With r2SCAN meta-GGA, we obtain for a Zn atom (bonded to 3 O and 1 H; to 3 O without the defect; 1.71 Å from the defect) at an O vacancy holding two H (charge 0; as two H on metals; the missing O was bonded to 1 Ga and 2 Zn; nearest metals Zn at 1.7 Å, Ga at 2.2 Å, Zn at 2.6 Å, Zn at 3.3 Å and Ga at 3.7 Å) in low-density a-InGaZnO4 (ρ = 5.53 g/cm³) (remark: not checked against measurements; a learned potential made the glass; includes a lasting rearrangement of the glass; with the core hole its sign may differ) an initial-state Zn 1s core-level binding energy shift relative to the Zn average in the defect-free film of 0.06 eV and a defect-induced initial-state shift in the Zn 1s binding energy of the same atom of -0.86 eV.